DFT results

Ag(100) on top of MgSe2(100) was studied in r2SCAN+rVV10, where its shortest interatomic distance across the interface equals 2.65 Å and its interface dipole (ID) equals -0.645 eV.

Within r2SCAN+rVV10, Pm-3m FeCo(110) on I4/mmm Ba3In2O6(001) is found to have a shortest interatomic distance across the interface of 1.84 Å and an interface dipole (ID) of 1.77 eV.

Cu(110) on top of Bi2Se3(0001) was studied in r2SCAN+rVV10, where its shortest interatomic distance across the interface equals 2.33 Å and its interface dipole (ID) equals -0.124 eV.

V3B2(100) on top of Te(10-10) was studied in r2SCAN+rVV10, where its shortest interatomic distance across the interface equals 2.21 Å and its interface dipole (ID) equals -0.884 eV.

P63/mmc Sr(10-11) on P-4m2 AlGaAs2(100) [zincblende (110)] was studied in r2SCAN+rVV10, where its shortest interatomic distance across the interface equals 2.89 Å and its interface dipole (ID) equals -2.20 eV.

Ti3SiC2(0001) on top of BaCO3(100) was studied in r2SCAN+rVV10, where its shortest interatomic distance across the interface equals 2.02 Å and its interface dipole (ID) equals 2.26 eV.

TiAl(101) on top of Ca3SnO(110) was studied in r2SCAN+rVV10, where its shortest interatomic distance across the interface equals 2.77 Å and its interface dipole (ID) equals 2.12 eV.

P213 CoSi(100) on P4/nmm CaHBr(001) was studied in r2SCAN+rVV10, where its shortest interatomic distance across the interface equals 2.79 Å and its interface dipole (ID) equals 0.578 eV.

Within r2SCAN+rVV10, Pt2B(10-10) on top of MgO(100) is found to have a shortest interatomic distance across the interface of 1.46 Å and an interface dipole (ID) of 2.41 eV.

Within r2SCAN+rVV10, MoP(10-10) on top of CuRhO2(10-14) is found to have a shortest interatomic distance across the interface of 1.60 Å.

Within r2SCAN+rVV10, CoAl(110) on top of Cu3NbSe4(110) is found to have a shortest interatomic distance across the interface of 2.26 Å and an interface dipole (ID) of -0.933 eV.

Within r2SCAN+rVV10, YGe(001) on top of CaCd2Sb2(0001) is found to have a shortest interatomic distance across the interface of 2.64 Å and an interface dipole (ID) of -0.758 eV.

Imm2 Cu2GeTe3(010) on P63mc CdS(11-20) was studied in r2SCAN+rVV10, where its shortest interatomic distance across the interface equals 2.26 Å and its interface dipole (ID) equals -0.387 eV.

Within r2SCAN+rVV10, Ag(110) on top of BiFeO3(11-20) is found to have a shortest interatomic distance across the interface of 2.27 Å.

Within r2SCAN+rVV10, Al(100) on top of ZnSnSb2(100) is found to have a shortest interatomic distance across the interface of 2.60 Å and an interface dipole (ID) of -0.0272 eV.

Within r2SCAN+rVV10, YPd3(100) on top of ZnAl2Se4(001) is found to have a shortest interatomic distance across the interface of 2.38 Å and an interface dipole (ID) of -0.591 eV.